Task: estimate the hybrid DFT (HSE06) result for a lead substitutional on silicon (Pb_Si) in α-quartz SiO2 [P3221, trigonal] (charge +1, spin 1/2, about C1 symmetry, nucleus: O with 2 Si at 1.59 to 1.64 Å, 2.49 Å from the atom with the most spin) (remark: HSE06, which gave the structure, may spread the hole too far).
Answer: atomic p spin population ρp (PAW sphere) 0.075 electrons